a-SiO₂ with 4.1 surface OH sites per nm², band of the O-H stretch of hydrogen-bonded OH bonded to Si (the highest in wavenumber of 3 such; one mode per cell) at the reacting site after the step O-H* + SiMe3(OEt) → O-SiMe2(OEt)* + CH4, slab model with a cell area of 1.5 nm²; PBEsol (remark: not checked against measurements; one small patch, and a learned potential made the glass; the product may have lower forms); IR intensity per cell from the dynamic dipole normal to the surface: 10 km/mol